Calculated properties

Al₆Ga₃Zr₂Hf (space group Fmmm, no. 69) by DFT-LDA => density of states N(E) averaged over approximately EF ± 0.4 eV 0.331 states/eV per atom
Pt₄Ni₃Al (space group I4/mmm, no. 139) by HSEsol => density of states N(E) averaged over approximately EF ± 0.4 eV 0.315 states/eV per atom, spin polarization near the Fermi level -36.29 %, maximum phonon frequency at Γ (simulation cell) 289.0 cm^-1, maximum local spin moment 1.244 μB
Ca₉Te₂Se (space group C2/m, no. 12) by HSE => density of states N(E) averaged over approximately EF ± 0.4 eV 0.521 states/eV per atom
Al₃MnTiZrHf (space group P3m1, no. 156) by SCAN (remark: doubtful) => density of states N(E) averaged over approximately EF ± 0.4 eV 0.547 states/eV per atom, spin polarization near the Fermi level 27.01 %, maximum local spin moment 3.331 μB
GaAl₃La₂Ca₂Si₄ (space group Cm, no. 8) by HSE => density of states N(E) averaged over approximately EF ± 0.4 eV 0.347 states/eV per atom, alloy formation enthalpy from the P-3m1 parent compounds CaLaAl₂Si₂ and CaLaGa₂Si₂ 0.900 meV/atom
Sn₂PdMgSr (space group F222, no. 22) by HISS => density of states N(E) averaged over approximately EF ± 0.4 eV 0.348 states/eV per atom
ordered Mg₁.₇₅Zn₀.₂₅Sn (space group P-43m, no. 215) by PBEsol+D3(BJ) => density of states N(E) averaged over approximately EF ± 0.4 eV 0.156 states/eV per atom, GH 21.81 GPa, E_Hill 57.04 GPa, elastic tensor component C11 76.94 GPa, elastic tensor component C12 35.73 GPa, elastic tensor component C44 22.65 GPa
NiZnYGe₂ (space group F222, no. 22) by HSE03 => density of states N(E) averaged over approximately EF ± 0.4 eV 0.194 states/eV per atom
SnRh₂Cr (space group I4/mmm, no. 139), +2% axial strain in the [110] direction by DFT-LDA => density of states N(E) averaged over approximately EF ± 0.4 eV 0.742 states/eV per atom, maximum local spin moment 2.682 μB
MoTi₅CN₅ (space group P3m1, no. 156) by HSE03 => density of states N(E) averaged over approximately EF ± 0.4 eV 0.355 states/eV per atom
CoPt5Ni2 (space group I4/mmm) by DFT-LDA => density of states N(E) averaged over approximately EF ± 0.4 eV 1.461 states/eV per atom, spin polarization near the Fermi level -41.30 %, maximum local spin moment 1.974 μB
MnCo2Sn (space group P4/mmm) by DFT-LDA => density of states N(E) averaged over approximately EF ± 0.4 eV 0.612 states/eV per atom, spin polarization near the Fermi level 27.89 %, maximum local spin moment 3.090 μB [measured: MnCo2Sn (L2_1, Fm-3m): ordered moment 3.6 μB (for Mn)]